According to r2SCAN, Na6BiF12 (P-1) has a magnetisation μ$_{0M}$ of 0.044 T. According to r2SCAN, Pt$_2$LiNa$_2$O$_6$ (C2/m, no. 12) has a magnetisation μ$_{0M}$ of 0.087 T and a spin polarization of the density of states at the Fermi level of -84 %. At the r2SCAN+U level, Pu$_3$CaBa$_4$O$_{12}$ (C2/m, no. 12) shows a magnetisation μ$_{0M}$ of 0.14 T. At the r2SCAN level, ZnCo$_3$Ti$_4$ (Pmmm, no. 47) shows a magnetisation μ$_{0M}$ of 0.28 T and a spin polarization of the density of states at the Fermi level of 71 %.